First-principles data

PBEsol on HSE06 geometries predicts that Sc on Ga's site next to a vacancy of Ga in wurtzite GaN (P63mc) (charge -1, spin 1, about Cs symmetry, nucleus: Ga with 4 N at 1.92 to 1.96 Å, 1.92 Å from the atom with the most spin, mean of 2 alike) has a ⁶⁹Ga nuclear quadrupole coupling eQV_zz/h of 12.5 MHz and a local spin population from Voronoi analysis of -0.002 electrons. r²SCAN+rVV10 gives the reaction AlCl3 → AlCl2* + Cl* (dissociative adsorption) on bare monoclinic HfO2(-111) (1.31 nm² cell) (remark: the saddle covers only a later part of the step) a TS bond length of the new Al-O bond of 1.92 Å, a TS bond length of the new Cl-Hf bond of 2.52 Å and a saddle-point distance R(Al···Cl) of the bond broken in the reaction of 2.78 Å. r²SCAN gives a substitutional lithium impurity at the magnesium site next to a substitutional titanium impurity at the magnesium site in magnesium oxide (charge +1, atom: O with 1 Ti at 1.93 Å, 4 Mg at 2.10 to 2.26 Å and 1 Li at 2.25 Å, 1.9 Å from the defect) an O Bader charge q (ground state) of -1.47 e and an O Bader charge variation ΔQ with respect to the perfect lattice of 0.20 e. ωB97M-V//ωB97X-D3(BJ) predicts that the post-reaction complex for the gas-phase ligand metathesis SnH₃(CH₃) + AlH₃ → SnH₄ + AlH₂(CH₃) (singlet spin state) (remark: not checked against measurements) has an enthalpy minus the summed enthalpies of the isolated reactants, all at 298 K of -44.1 kJ/mol. r²SCAN molecular dynamics predicts that the N recoil in boron nitride (F4̄3m) (PKA bonded to 4 B, 184-atom supercell, 0 K, recoil along [0.17 -1 0.01], 48° from the direction to a bonded neighbor, impact parameter 0.6 Å relative to the N atom 3.6 Å ahead) has a maximum PKA displacement at a recoil energy of 11.9 eV of 0.94 Å, a maximum PKA displacement at a recoil energy of 17.2 eV of 1.23 Å, a maximum PKA displacement at a recoil energy of 20.6 eV of 1.44 Å, a maximum PKA displacement at a recoil energy of 24.8 eV of 1.82 Å, a maximum PKA displacement at a recoil energy of 27.1 eV of 2.00 Å and a maximum PKA displacement at a recoil energy of 29.7 eV of 3.16 Å. ωB97M-V/SMD//B3LYP-D4 with no outer waters predicts that aqueous [WO3(C6H5O)(OH)]²⁻ (distorted trigonal bipyramidal, singlet, ligand bound by 1 phenolic O; ligand, in any protonation state: phenolate) has a W–ligand phenolic O Wiberg bond index of 0.34, a smallest Wiberg bond order between W and an oxo ligand of 1.40, a max WBI(W–O_oxo) of 1.43 and a W-OH bond order (Wiberg) of 0.64. HISS gives self-trapped holes (a peroxide at charge +2) in amorphous In-Ga oxide (In:Ga = 1:5) (on atoms within a few Å of a VBM O site, originally bonded to Ga at 1.77 Å and Ga at 1.78 Å) (remark: a learned potential made the glass; not checked against measurements, and a related check on crystals missed; a single hole may be bound too weakly; one site in one model) a double donor level (2+/+) below Ec of 2.16 eV, a donor level (+/0) below Ec of 2.81 eV, a double donor level (2+/+) above Ev of 1.97 eV and a donor level (+/0) above Ev of 1.32 eV. HSE06+D3(BJ)//r²SCAN+rVV10 predicts that Zn_4/TiO₂(110) (rutile, clean surface) (unreacted on the surface) (remark: the same calculation in r2SCAN+rVV10 missed its lab check; the program warned about an electronic state; depends on the slab's thickness; the flat form isn't level) has a flat-lying to heaped or upright conversion energy of 0.51 eV. r²SCAN+rVV10 gives the band of the symmetric N-C stretch of CH3 bonded to N (3 modes per cell) at the reacting site after the step Ge-H* + Hf(NMe2)4 → Ge-Hf(NMe2)3* + HNMe2 on H-passivated Ge(100)-2×1 surface made up of H–Ge–Ge–H dimers (computational cell 1.3 nm² in area) (remark: the product may have lower forms) a harmonic band position averaged over modes with intensities as weights of 958 cm-1 and a harmonic frequency with H replaced by D of 830 cm-1. optB88-vdW on rev-vdW-DF2 geometries gives an ordered monolayer of the carboxylic acid C13H23F3O2 (R-COOH → RCOO* + ½ H2, R = 12,12,12-trifluorododecyl) on pristine (111) facet of Ag (3.97 × 10¹⁴ molecules/cm², 2 per cell) (remark: this kind of calculation missed its lab check; such changes were mostly too negative; noisy by about 0.05 eV) a change in work function after coating (Δφ) of 1.07 eV. BEEF-vdW on rescaled rev-vdW-DF2 geometries gives a layer of atomic F on the ferromagnetic Ni(111) surface (10.5 F atoms/nm²) (remark: the same calculation in rev-vdW-DF2 missed its lab check on pure metals) a per-F average adsorption energy relative to gaseous HF minus one-half gaseous H₂, negative if exothermic of -0.08 eV. r²SCAN+rVV10 gives the reaction Sn* + 4 F* + 4 CH3OH(g) → Sn vacancy + Sn(OCH3)4(g) + 4 HF(g) at a top Sn atom (originally bonded to 5 O and 1 F) on fluorinated rutile SnO2(110), with 9.3 F per nm² (1.29 nm² cell) (remark: this method missed its lab check on which materials etch; sensitive to the slab's thickness) an overall reaction energy per atom removed of 7.21 eV. LC-ωPBE-D3(BJ)/SMD//B3LYP-D4 with no outer waters gives the aqueous conversion of [Mn(C10H12N2O8)(H2O)]²⁻ (pentagonal bipyramidal, sextet, ligand bound by 2 amine N and 4 carboxyl O) to [Mn(C10H12N2O8)(H2O)2]²⁻ (capped octahedral, sextet, ligand bound by 2 amine N and 3 carboxyl O) (balanced by liquid water; ligand, in any protonation state: ethylenediaminetetraacetate) (remark: not checked against measurements) a standard ΔG at 25 °C of 29.6 kJ/mol. HSE06-D3(BJ)//r²SCAN+rVV10 with a CCSD(T) cluster correction predicts that the etch step (*Si)GeH3 → *SiH + GeH2(g) (GeH2 leaving; once the site has reacted with 2 H2) on H/Si₀.₅Ge₀.₅(100)-(2×1) at a coverage of one H on each dimer atom (site: Ge, initial bonds (Å): H 1.53, H 1.53, H 1.54, Si 2.40, bonds broken: 1.53 and 2.40 Å, cell area: 1.22 nm²) (remark: r2SCAN+rVV10 missed its lab check on desorption; may include the relief of strain in an etched pit; one random arrangement of the alloy) has a reaction energy E_rxn with the separated products as the final state of 1.91 eV. r²SCAN+rVV10//rev-vdW-DF2 gives the reaction Al(N(CH3)2)3I* → Al(N(CH3)2)2I* + N(CH3)2* on Al/Cu-terminated θ-CuAl2(101) (remark: the same calculation in rev-vdW-DF2 missed its lab check) an ETS − EIS, with the adsorbed reactant as initial state of 0.12 eV. RPBE//rev-vdW-DF2 gives Cl loss from SiH₃Cl* to give SiH₃* and Cl* on the Si-terminated (101̄2) facet of NbSi₂ already carrying 13.7 Si adatoms per nm² (slab area 1.53 × 10⁻¹⁴ cm² per cell) (remark: the layer has a lower arrangement that the search missed) a transition-state level on the energy profile, with the gas-phase reactant as zero of 0.85 eV.